Simulation summary

gaseous TaO(NH2)3, name: triamidooxotantalum by ωB97M-V//ωB97X-D3(BJ) → N 2p share of the orbital emptied by vertical ionization 99 %, root-mean-square radius of the orbital emptied by vertical ionization 2.1 Å
polar orthorhombic HfO2 (space group 29) with cation-site Mg at 3.12% and compensating O vacancies on 1.56% of the O sublattice, film orientation (111), 0% biaxial strain, single quasi-random Hf31MgO63 supercell, lowest unconstrained path located for switching 32 formula units by r2SCAN+rVV10 → volume per cation site (at the transition state) 33.80 Å³, calculated band gap (at the transition state) 4.46 eV
cubic GaSb, C replacing Sb (CSb) by r2SCAN+rVV10 → Bader charge of the C atom (defect charge -1) -1.35 e
dissociation of Ti(CH3C(CH2)CH3)Br3* into TiBr3* and CH3C(CH2)CH3* on Al-terminated γ-TiAl(110) by RPBE//rev-vdW-DF2 (remark: may include the slab's own magnetism; the barrier may be far too high, as the path may not begin at the reactant's lowest pose; no saddle, as the path falls straight to the products; the top lies below the separated reactants or products) → energy of the proposed path's top above the adsorbed reactant -0.24 eV
SiO2 on (11-20) 4H-SiC, Si atom (bonded to 3 C at 1.88 to 1.97 Å and 1 Si at 2.44 Å; 1.9 Å from the defect's centre; 2.4 Å into the 4H-SiC from the interface) at a C vacancy (charge -2; 3.8 Å into the 4H-SiC from the interface) in a stack by PBEsol ΔSCF on HSE06 geometries (remark: atoms' shifts narrowly missed their lab check; one small model of the interface; the frozen core made Si's shifts 12% too large in test molecules) → core-level Si 2p binding-energy shift (relative to the mean line inside the 4H-SiC without the defect) -1.64 eV, initial-state part of the Si 2p shift (relative to the mean line inside the 4H-SiC without the defect) -1.39 eV, final-state (screening) part of the Si 2p shift (relative to the mean line inside the 4H-SiC without the defect) -0.25 eV
PbBa [Cmcm, no. 63], after r2SCAN structural relaxation, unit cell with c < a < b by PBEsol + Boltzmann transport with a constant mean free path (remark: the same calculation in r2SCAN missed its lab check; a component's sign depends on the scattering that is assumed; so anisotropic that a polycrystal's value can lie far from the mean) → ordinary weak-field Hall coefficient at 295 K (negative if electron-like) (field along a) -29.4 ×10⁻¹⁰ m³/C, ordinary weak-field Hall coefficient at 295 K (negative if electron-like) (field along b) 4.81 ×10⁻¹⁰ m³/C, ordinary weak-field Hall coefficient at 295 K (negative if electron-like) (field along c) -26.1 ×10⁻¹⁰ m³/C, ordinary weak-field Hall coefficient at 295 K (negative if electron-like) (averaged over directions) -16.9 ×10⁻¹⁰ m³/C
Ru (0001), bare, reaction [C4H9S]* + AlMe3 → Me* + [C4H9S]AlMe2 (AlMe3 = trimethylaluminium) at a full inhibitor layer of butanethiol (bound by BuSH → C4H9S* + ½ H2; 5.7 per nm²), 1.57 nm² periodic slab, gas held at 10 Pa by transition-state theory on rev-vdW-DF2//r2SCAN+rVV10 (remark: not checked against measurements; with estimated vibrations) → Arrhenius activation energy of desorption of the gaseous product (250 °C) 0.76 eV, log10 of the rate constant of desorption of the gaseous product in s⁻¹ (250 °C) 13.0
Cu [Fm-3m, no. 225], He_i diffusion, rate-limiting transition state for 3D diffusion, He adjacent to 3 Cu by r2SCAN meta-GGA → shortest He-Cu distance 1.80 Å, distance of He from the nearest ideal Cu site 1.47 Å, length of He's hop 1.55 Å